Computed values

PBEsol on r²SCAN geometries run on adsorbate-free monoclinic HfO2(-111), one impact of a neutral 5 eV O atom, incident along the normal, on a line that passes 0.80 Å from O 1.2 Å below the top and 1.59 Å from Hf 1.2 Å below the top, slab at 0 K (remark: not checked against measurements; one trajectory, not a mean) finished: lasting energy change (of the relaxed slab holding the O and whatever left it, at rest, over the untouched slab and the free projectile) = -3.09 eV
HSE06-D3//r²SCAN+rVV10 run on O2 on bare beta-Si3N4(0001), molecular adsorbate, areal density 0.67 nm⁻² (remark: not checked against measurements; the surface is metastable, as it has a lower form; at best metastable, as a reacted form is lower in r2SCAN+rVV10) finished: ΔE_ads (negative means binding) = -1.10 eV
optB88-vdW//r²SCAN+rVV10 run on bare Cu(111), reaction AcOH → OAc* + H* (by O-H scission; AcOH = acetic acid), 0.88 nm² cell (remark: r2SCAN+rVV10 missed its lab check on barriers) finished: E_TS − E_IS, with the adsorbed state as initial state (IS) = 0.72 eV, transition-state energy relative to the separated reactants = 0.20 eV
r²SCAN run on 3C-SiC:Sb (F-43m, [Sb] = 1.5×10²¹ cm⁻³, 3.12% of Si sites), neutral dopants in a periodic supercell, undoped r2SCAN lattice parameters, without SOC (remark: the same calculation in HSE06 missed its lab check) finished: theoretical shift in band-gap energy when the undoped host is given as many electrons, balanced by a uniform positive background charge = -0.013 eV, optical effective mass of the undoped host with the same number of electrons added in a jellium background = 0.371 mₑ, bare free-carrier plasmon energy of the impurity-free host with the same number of added electrons in jellium = 2.37 eV